{"formula": "Ga2Se3S2", "sg": "Cm", "xc": "RS-DDH", "calculated smallest direct gap [eV]": 2.763}
{"formula": "wolframite indium orthoniobate", "case": "uniaxial strain ∥ [010]: +1%", "xc": "DFT-HSE06", "calculated smallest direct gap [eV]": 4.911, "median energy of the optical transitions [eV]": 8.835}
{"formula": "B2S2O9", "sg": "C2", "case": "+1% biaxial strain in the (001) plane", "xc": "HSE06+D3", "calculated smallest direct gap [eV]": 9.451, "hole mass (harmonic mean over directions) [m_e]": 2.616, "energy relative to the unstrained cell [meV/atom]": 0.882, "mean in-plane stress, positive in tension [GPa]": 1.702}
{"formula": "Sc2Se3 (scandium sesquiselenide)", "sg": "Fddd", "case": "-2% (001) biaxial strain", "observed": "unstrained Sc2Se3 (Fddd): band gap = 2.13 eV", "xc": "HSEsol", "calculated smallest direct gap [eV]": 1.192}